{"compound": "tetragonal Pd₂MnTa", "space_group": "I4/mmm", "method": "PET-OMat-S (machine-learned potential)", "remark": "not the ground state", "lowest zone-center optical phonon frequency (negative if imaginary) [cm^-1]": 122.6}